compound; case; method; remark; result
CF₂ adsorbed on fluorinated β-Ga₂O₃(010) with 2.9 terminal and 8.7 bridging F per nm²; molecular adsorbate, areal density 0.73 nm⁻²; r2SCAN+rVV10; "the surface is metastable, as it has a lower form; a bond of the surface opens"; "shortest C-Ga bond length between adsorbate and surface 2.04 Å; shortest C-F bond length between adsorbate and surface 1.47 Å; largest C-F bond length change, adsorbed minus free molecule 0.020 Å"
AlMe3 adsorbed on GaN(0001), with three F for every four top Ga atoms; molecular adsorbate, areal density 0.95 nm⁻²; r2SCAN+rVV10; "the slab has an unscreened polarization field; at best metastable, as a reacted form is lower in r2SCAN+rVV10; a bond of the surface opens"; "shortest C-Ga bond length between adsorbate and surface 2.04 Å; shortest Al-F bond length between adsorbate and surface 1.74 Å; largest Al-C bond length change, adsorbed minus free molecule 0.121 Å; largest C-H bond length change, adsorbed minus free molecule 0.014 Å"